Computed values

- clean (100) surface of TiN, reaction SiHCl3 → SiHCl2* + Cl* (dissociative adsorption), A = 1.16 nm² per surface cell: r²SCAN+rVV10 d(Si–Cl) at the TS (bond cleaved) 3.53 Å, lower bound on the imaginary frequency of the transition state 55 1/cm
- Ge(111):H (1 H per top Ge), etch step (*Ge)SiF3 + HCl(g) → *GeH + SiClF3(g) (HCl breaking the last Si-Ge back bond), simulation cell of 1.25 nm²: r²SCAN+rVV10 Si-Cl distance at the transition state (a bond that the reaction forms) 2.57 Å, Ge-H distance at the transition state (a bond that the reaction forms) 1.91 Å, scissile Cl–H bond length in the transition structure 1.71 Å, scissile Si–Ge bond length in the transition structure 2.69 Å, lower bound on the imaginary frequency of the transition state 721 1/cm